First-principles data

At the PBE linear response, mean field level, FeB-type MnB in Pnma (transition: Curie) shows a mean-field Curie temperature by linear response of 1199 K.
At the r2SCAN+U linear response level, orthorhombic MnFe2O4 in No. 74 (transition: Curie) shows a mean-field Curie temperature by linear response of 913 K, a Curie-Weiss temperature by linear response of -1028 K, a magnon bandwidth by linear response of 159 meV and a spin-wave stiffness by linear response of 523 meV Å². Measurements on MnFe2O4 (spinel, Fd-3m) find a Curie-Weiss temperature of 580 K (polycrystal, magnetic susceptibility).
According to PBE linear response, mean field, tetragonal TiMn2Ge2 in No. 139 (transition: Curie) has a mean-field Curie temperature by linear response of 522 K.
At the r2SCAN linear response, mean field level, rhombohedral KLaRu2O6 in No. 155 (transition: Curie) shows a mean-field Curie temperature by linear response of 736 K.
According to r2SCAN linear response, Heusler Co2MnSb in Fm-3m (transition: Curie) has a mean-field Curie temperature by linear response of 1651 K, a Curie-Weiss temperature by linear response of 1330 K, a magnon bandwidth by linear response of 777 meV and a spin-wave stiffness by linear response of 583 meV Å².
According to r2SCAN linear response, mean field, Rb2CoFeO4 in Pc (transition: Curie) has a mean-field Curie temperature by linear response of 1423 K.
According to r2SCAN linear response, mean field, orthorhombic CuMnSe2 in No. 33 (transition: Curie) has a mean-field Curie temperature by linear response of 521 K.
At the PBE linear response, mean field level, MnNi6AlH in F-43m (transition: Curie) shows a mean-field Curie temperature by linear response of 542 K.
At the r2SCAN linear response level, MnCoPtAl in F-43m (transition: Curie) shows a mean-field Curie temperature by linear response of 1389 K, a Curie-Weiss temperature by linear response of 1183 K, a magnon bandwidth by linear response of 560 meV and a spin-wave stiffness by linear response of 590 meV Å².
According to PBE linear response, mean field, cubic Fe3Co4As in No. 229 (transition: Curie) has a mean-field Curie temperature by linear response of 1916 K.
At the r2SCAN linear response level, monoclinic Co4Fe5Ge3O16 in No. 5 (transition: Curie) shows a mean-field Curie temperature by linear response of 901 K, a Curie-Weiss temperature by linear response of 39 K and a magnon bandwidth by linear response of 206 meV.
According to PBE+U linear response, mean field, monoclinic AgMn2O4 in No. 10 (transition: Curie) has a mean-field Curie temperature by linear response of 264 K.
At the PBE linear response, mean field level, D019 Co3Pt in No. 194 (transition: Curie) shows a mean-field Curie temperature by linear response of 1920 K.
At the r2SCAN linear response, mean field level, gamma′-Fe4N (transition: Curie) shows a mean-field Curie temperature by linear response of 2113 K.
According to PBE linear response, mean field, tetragonal Sr2MnReO6 in No. 139 (transition: Curie) has a mean-field Curie temperature by linear response of 843 K.
At the PBE+U linear response, mean field level, monoclinic CuFeF6 in No. 14 (transition: Curie) shows a mean-field Curie temperature by linear response of 788 K.
According to r2SCAN linear response, mean field, rhombohedral NiCoO2 in No. 166 (transition: Curie) has a mean-field Curie temperature by linear response of 552 K.